First-principles data

crystal  symmetry  system  functional  formation energy from the elements [eV/atom]  experimental value
MoY$_{2}$O$_{7}$  No. 18  -  r2SCAN+rVV10  -2.9  -
Rb4Ba6Ni5Ir5O30  P-3m1  -  r2SCAN meta-GGA  -1.6  -
Cr$_{5}$LiAs$_{6}$  No. 58  -  r2SCAN meta-GGA  -0.4  -
ScNiC2  Amm2  -  r2SCAN meta-GGA  -0.4  -
Mg$_{4}$Y$_{2}$C$_{3}$Se  No. 14  -  r2SCAN+rVV10  -0.5  -
GeIr$_{2}$O$_{5}$  No. 14  -  r2SCAN meta-GGA  -1.1  -
NbTi$_{2}$NiN$_{5}$  No. 8  -  r2SCAN meta-GGA  -1.1  -
ZrHfNi$_{2}$S$_{6}$  No. 156  -  r2SCAN+rVV10  -1.2  -
GaAl4N5  P63mc  -  r2SCAN meta-GGA  -1.4  -
MoNb$_{7}$Ti$_{2}$Te$_{12}$S$_{4}$  No. 187  -  r2SCAN meta-GGA  -0.8  -
AgSbS2  P4122  -  DFT (PBEsol)  -0.2  AgSbS2 (phase not stated): formation enthalpy = -103 kJ/mol (298 K, EMF)
La2MnIrN4  P4/mmm  -  r2SCAN meta-GGA  -0.9  -
Zr$_{2}$Y$_{2}$O$_{2}$N$_{2}$I$_{3}$F  No. 164  -  r2SCAN+rVV10  -2.6  -
SrFeAsO  P21/m  -  r2SCAN meta-GGA  -1.6  -
Y$_{6}$C$_{3}$N$_{2}$  No. 12  -  r2SCAN+rVV10  -1.0  -
LiRbCl$_{2}$  No. 15  -  PBE0  -2.0  -
Ru$_{2}$SrAs$_{2}$  No. 139  -  r2SCAN meta-GGA  -0.8  -
Sc$_{2}$SrSiO$_{6}$  No. 14  -  r2SCAN meta-GGA  -3.5  -
NiSrN  No. 62  -  r2SCAN meta-GGA  -0.7  -
SnLa$_{6}$Rb$_{2}$GeTe$_{6}$  No. 225  -  r2SCAN+rVV10  -1.5  -
GaIrMn  No. 119  -  r2SCAN meta-GGA  -0.4  -
Cu$_{2}$Sr$_{3}$O$_{4}$  No. 63  -  r2SCAN meta-GGA  -2.1  -
Ta$_{3}$AlN$_{6}$  No. 12  -  r2SCAN meta-GGA  -1.3  -
NbCo$_{2}$Te$_{6}$  No. 12  -  r2SCAN+rVV10  -0.3  -
GeMo$_{2}$N$_{4}$  No. 8  -  r2SCAN meta-GGA  -0.4  -
Ga$_{3}$S$_{4}$  No. 58  -  r2SCAN+rVV10  -0.8  -
AsTeF  P-1  -  r2SCAN+rVV10  -1.0  -
Ru$_{2}$P$_{2}$S  No. 164  -  r2SCAN+rVV10  -0.4  -
SnOHBr  No. 14  -  r2SCAN+rVV10  -1.1  -
NiHf2O5  P21/c  -  r2SCAN+U  -3.2  -
Mg$_{5}$O$_{3}$  No. 166  -  r2SCAN meta-GGA  -2.1  -
TeO$_{3}$  No. 221  no spin  r2SCAN meta-GGA  -0.7  TeO3 (R-3c): formation enthalpy = -352 kJ/mol